* Ca-Cu-Ag compound Ca$_{5}$CuAg$_{4}$ in P4/mmm: r2SCAN spectral position of the reflectivity minimum 720 nm, R$_{min}$ at the reflectivity dip 59 %
* Ca-Ni compound Ca$_{2}$Ni in C2/m: r2SCAN+rVV10 unscreened Drude plasma energy 2.97 eV, lowest of the three principal unscreened plasma energies 2.67 eV, lowest volume plasmon energy E$_{p}$ 9.53 eV, localised surface plasmon Q factor (−ε$_{1}$/ε$_{2}$) for 633 nm light 0.44, solar absorptance at zero transmittance 39 %, luminous transmittance of a 10 nm thick film 35 %
* rubidium plutonium osmium oxide RbPuOsO$_{6}$ in Imma: r2SCAN magnetic moment at the Pu site 2.84 μB
* Ti$_{3}$Mn$_{5}$Ca$_{3}$Sr$_{5}$O$_{24}$ in P1: r2SCAN+U minimum Mn–O interatomic distance 1.87 Å, minimum Ti–O interatomic distance 1.91 Å, minimum Ca–O interatomic distance 2.41 Å, minimum Sr–O interatomic distance 2.48 Å